{"compound": "bare monoclinic HfO2(001)", "system": "surface Hf atom (bonded to 5 O, and to 2 O of the adsorbate; 0.8 Å below the adsorbate-free surface's top heavy atom) beside reacted Si(OEt)4 (split into C6H15O3Si (on Hf and O) and C2H5O (on Hf)), coverage 0.95 per nm²", "method": "HSE06 ΔSCF on r2SCAN+rVV10 geometries", "remark": "its lab check passed, but had no case like this; the surface is metastable, as it has a lower form; its calibration, in a metal, may not carry over; other products may be lower; less sure for a transition metal in a compound", "core-level Hf 4f7/2 binding energy (from the vacuum level of the adsorbate-free surface, calibrated to one measured line) [eV]": 22.34}